DFT results

Task: estimate the rVV10 result for Ge₂SbAlTe₅ [P3m1].
Answer: unit-cell edge length a 4.259 Å, c 17.07 Å, ρ 5.771 g/cm3, mean nearest-neighbor separation 2.948 Å, shortest Al–neighbor distance in the first coordination shell 2.833 Å and longest Al–X distance (X = first-shell neighbor) 3.007 Å

In the lab, Cs2O (CdCl2 type, R-3m) at ambient pressure shows a density of 4.69 g/cm³ (pycnometric). In the lab, Cs2O (anti-CdCl2 type, R-3m) at ambient pressure shows a = 4.269 Å.
Task: estimate the DFT (r2SCAN) result for anti-CdCl2-type dicesium oxide [R3̄m] (under an applied pressure of 6 GPa).
Answer: unit-cell edge length a 3.920 Å, c 18.24 Å, ρ 5.782 g/cm3, mean nearest-neighbor separation 2.735 Å, shortest Cs–neighbor distance in the first coordination shell 2.735 Å and longest Cs–X distance (X = first-shell neighbor) 2.735 Å

Task: estimate the DFT (PBEsol) result for Ag3Cu3Sn2 [Pm] (+0.8% uniaxial strain along [001]).
Answer: unit-cell edge length a 7.534 Å, b-axis lattice constant 4.475 Å, c 7.717 Å, ρ 9.650 g/cm3, mean nearest-neighbor separation 2.740 Å and shortest Sn–neighbor distance in the first coordination shell 2.754 Å

Measurements on Au (Fm-3m) find a = 4.078 Å (fcc) and a density of 19.3 g/cm³ (native gold).
Q: What does DFT (PBE) give for gold [Fm3̄m]?
A: The unit-cell edge length a is 4.175 Å, the ρ is 17.98 g/cm3, the mean nearest-neighbor separation is 2.952 Å and the smallest separation between any gold atom and another atom is 2.952 Å.